DFT results

At the ωB97X-D3(BJ) level, the exchange reaction MoF6(g) + Al(CH3)3(g) → Mo(CH3)F5(g) + Al(CH3)2F(g) shows a Mo-C distance (new bond, first product) of 2.11 Å, a Mayer bond order of the new Mo-C bond in the first product of 1.10, a net atomic charge of Mo in the first product by Hirshfeld partitioning of 1.07 e, an Al-F distance (new bond, second product) of 1.67 Å, a MBO of the newly formed Al–F bond in product 2 of 1.06 and a Hirshfeld charge at the Al center of the second product of 0.65 e.
At the ωB97X-D3(BJ) level, the transition state of the gas-phase ligand exchange MoHCp(CO)3 + AlH3 → MoH2(CO)3 + AlH2Cp (singlet path, step 1 of 2) shows a length of the Mo–C bond that is cleaved in the reaction of 2.42 Å, a Mayer bond order for the molybdenum–carbon bond that undergoes cleavage in the reaction of 1.28, a length of the Al–H bond that is cleaved in the reaction of 1.61 Å, a Mayer bond order for the aluminum–hydrogen bond that undergoes cleavage in the reaction of 0.73, a r(Mo–H) for the bond made in the reaction of 2.30 Å and a MBO(Mo–H) for the bond formed during the reaction of 0.20.
According to ωB97X-D3(BJ), the exchange reaction MoO2F2(g) + Al(C2H5)3(g) → MoO2(C2H5)F(g) + Al(C2H5)2F(g) has a Mo-C distance (new bond, first product) of 2.09 Å, a Mayer bond order of the new Mo-C bond in the first product of 1.02, a net atomic charge of Mo in the first product by Hirshfeld partitioning of 0.97 e, an Al-F distance (new bond, second product) of 1.67 Å, a MBO of the newly formed Al–F bond in product 2 of 1.06 and a Hirshfeld charge at the Al center of the second product of 0.63 e.
At the ωB97X-D3(BJ) level, the reactant complex of the gas-phase ligand exchange MoCp(CO)2(NO) + AlCl3 → MoCl(CO)2(NO) + AlCpCl2 (singlet spin state) shows a length of the Mo–C bond that is cleaved in the reaction of 2.33 Å, a Mayer bond order for the molybdenum–carbon bond that undergoes cleavage in the reaction of 1.88, a length of the Al–Cl bond that is cleaved in the reaction of 2.11 Å, a Mayer bond order for the aluminum–chlorine bond that undergoes cleavage in the reaction of 1.14, a r(Mo–Cl) for the bond made in the reaction of 4.39 Å and a MBO(Mo–Cl) for the bond formed during the reaction of 0.00.
According to ωB97X-D3(BJ), gaseous MoMeF⁺ (quartet, cation of: fluoro(methyl)molybdenum) has a Mo–C distance of 2.034 Å, a Mo–F distance of 1.816 Å and a C–Mo–F angle of 119 °.
At the ωB97X-D3(BJ) level, gaseous Mo(CO)(N2) (name: carbonyl(dinitrogen)molybdenum) (remark: a ground state's spin is unsure) shows a Mo–C distance of 2.016 Å, a central atom–ligand distance d(Mo–N) of 2.142 Å and a C–Mo–N angle of 180 °.
At the ωB97X-D3(BJ) level, the gas-phase protolysis Mo(CH2CHCH2)Cp(CO)2 + HI → MoCpI(CO)2 + CH3CHCH2 shows a distance between the Mo and C atoms of the reacting bond in the first reactant of 2.20 Å, a MBO of the reacting Mo–C bond in reactant 1 of 1.98, an atomic charge of Mo in the first reactant from Hirshfeld population analysis of 0.38 e, a r(H-I) for the reacting bond of reactant 2 of 1.61 Å and a Mayer bond index for the H-I bond that reacts in the second reactant of 0.99.
At the ωB97X-D3(BJ) level, the gas-phase ligand exchange MoH2Cp2 + Al(C2H5)3 → MoH(C2H5)Cp2 + AlH(C2H5)2 shows a Mo-C distance (new bond, first product) of 2.24 Å, a Mayer bond order of the new Mo-C bond in the first product of 0.94, a net atomic charge of Mo in the first product by Hirshfeld partitioning of 0.42 e, an Al-H distance (new bond, second product) of 1.60 Å, a MBO of the newly formed Al–H bond in product 2 of 0.95 and a Hirshfeld charge at the Al center of the second product of 0.54 e.
According to ωB97X-D3(BJ), the gas-phase protolysis MoCp(CO)2(NO) + HCl → MoCl(CO)2(NO) + CpH has a distance between the Mo and C atoms of the reacting bond in the first reactant of 2.34 Å, a MBO of the reacting Mo–C bond in reactant 1 of 1.78, an atomic charge of Mo in the first reactant from Hirshfeld population analysis of 0.36 e, a r(H-Cl) for the reacting bond of reactant 2 of 1.28 Å and a Mayer bond index for the H-Cl bond that reacts in the second reactant of 0.99.
According to ωB97X-D3(BJ), the transition state of the gas-phase reaction Mo(MeCp)(CO)2(NO) + C6H5OH → Mo(OC6H5)(CO)2(NO) + MeCpH (singlet path; second reactant: a molecular model of a phenolic hydroxyl; surface modeled: an oxidised carbon mask, or a resist; MeCpH: 1-methylcyclopentadiene) has a breaking molybdenum–carbon bond distance of 2.47 Å, a Mo-C Mayer bond order (breaking bond) of 0.89, a breaking hydrogen–oxygen bond distance of 1.29 Å, a H-O Mayer bond order (breaking bond) of 0.31, a Mo···O separation in the nascent bond of 2.13 Å and a Mayer's bond order for the nascent molybdenum-oxygen bond of 0.37.
According to ωB97X-D3(BJ), gaseous Mo(C2H4)⁺ (sextet, cation of: (ethylene)molybdenum) has a central atom–ligand distance d(Mo–C) of 2.430 Å.
According to ωB97X-D3(BJ), the gas-phase ligand exchange MoH2Cp2 + AlH3 → MoH3Cp + AlH2Cp has a distance between the Mo and C atoms of the reacting bond in the first reactant of 2.22 Å, a MBO of the reacting Mo–C bond in reactant 1 of 2.41, an atomic charge of Mo in the first reactant from Hirshfeld population analysis of 0.35 e, a r(Al-H) for the reacting bond of reactant 2 of 1.59 Å, a Mayer bond index for the Al-H bond that reacts in the second reactant of 0.95 and an Al Hirshfeld charge (reactant 2) of 0.49 e.
At the ωB97X-D3(BJ) level, gaseous Mo(CO)2⁺ (sextet, cation of: dicarbonylmolybdenum) shows a central atom–ligand distance d(Mo–C) of 2.253 Å and a C–Mo–C valence angle of 180 °.
At the ωB97X-D3(BJ) level, the gas-phase ligand exchange Mo(CH2CHCH2)Cp(CO)2 + Al(CH3)3 → Mo(CH2CHCH2)(CH3)(CO)2 + Al(CH3)2Cp shows a Mo-C distance (new bond, first product) of 2.10 Å, a Mayer bond order of the new Mo-C bond in the first product of 1.00, a net atomic charge of Mo in the first product by Hirshfeld partitioning of 0.50 e, an Al-C distance (new bond, second product) of 2.26 Å, a MBO of the newly formed Al–C bond in product 2 of 1.88 and a Hirshfeld charge at the Al center of the second product of 0.50 e.
According to PBE0-D3(BJ), gaseous MoMeF5 has a Mo-C bond length (central atom to ligand) of 2.117 Å, a Mo-F bond length (central atom to ligand) of 1.836 Å, a partial charge on the central Mo from IAO population analysis of 2.18 e and a QTAIM charge on the central Mo of 2.94 e.
At the ωB97X-D3(BJ) level, the gas-phase protolysis Mo(CH2CHCH2)Cp(CO)2 + HCl → MoCpCl(CO)2 + CH3CHCH2 shows a distance between the Mo and C atoms of the reacting bond in the first reactant of 2.20 Å, a MBO of the reacting Mo–C bond in reactant 1 of 1.98, an atomic charge of Mo in the first reactant from Hirshfeld population analysis of 0.38 e, a r(H-Cl) for the reacting bond of reactant 2 of 1.28 Å and a Mayer bond index for the H-Cl bond that reacts in the second reactant of 0.99.
At the ωB97X-D3(BJ) level, the gas-phase ligand exchange MoH2Cp2 + Al(CH3)3 → MoH2(CH3)Cp + Al(CH3)2Cp shows a Mo-C distance (new bond, first product) of 2.08 Å, a Mayer bond order of the new Mo-C bond in the first product of 1.01, a net atomic charge of Mo in the first product by Hirshfeld partitioning of 0.46 e, an Al-C distance (new bond, second product) of 2.26 Å, a MBO of the newly formed Al–C bond in product 2 of 1.88 and a Hirshfeld charge at the Al center of the second product of 0.50 e.
At the ωB97X-D3(BJ) level, the reactant complex of the gas-phase protolysis MoH2Cp2 + HCOOH → MoH2(HCOO)Cp + CpH (singlet) shows a length of the Mo–C bond that is cleaved in the reaction of 2.23 Å, a Mayer bond order for the molybdenum–carbon bond that undergoes cleavage in the reaction of 2.46, a length of the H–O bond that is cleaved in the reaction of 0.99 Å, a Mayer bond order for the hydrogen–oxygen bond that undergoes cleavage in the reaction of 0.89, a r(Mo–O) for the bond made in the reaction of 3.66 Å and a MBO(Mo–O) for the bond formed during the reaction of 0.00.
At the ωB97X-D3(BJ) level, the transition state of the gas-phase ligand exchange Mo(CH2CHCH2)Cp(CO)2 + Al(CH3)3 → Mo(CH2CHCH2)(CH3)(CO)2 + Al(CH3)2Cp (step 1 of 2 on the singlet surface) shows a length of the Mo–C bond that is cleaved in the reaction of 2.42 Å, a Mayer bond order for the molybdenum–carbon bond that undergoes cleavage in the reaction of 1.11, a length of the Al–C bond that is cleaved in the reaction of 2.00 Å, a Mayer bond order for the aluminum–carbon bond that undergoes cleavage in the reaction of 0.89, a r(Mo–C) for the bond made in the reaction of 2.85 Å and a MBO(Mo–C) for the bond formed during the reaction of 0.23.
According to ωB97X-D3(BJ), the gas-phase reaction MoF6 + Si(CH3)(OSiH3)3 → Mo(CH3)F5 + SiF(OSiH3)3 (second reactant: a molecular model of a methyl; surface modeled: a low-k organosilicate) has a Mo-C distance (new bond, first product) of 2.11 Å, a Mayer bond order of the new Mo-C bond in the first product of 1.10, a net atomic charge of Mo in the first product by Hirshfeld partitioning of 1.07 e, a Si-F distance (new bond, second product) of 1.58 Å, a MBO of the newly formed Si–F bond in product 2 of 1.22 and a Hirshfeld partial charge on Si at the reaction center of the second product of 0.63 e.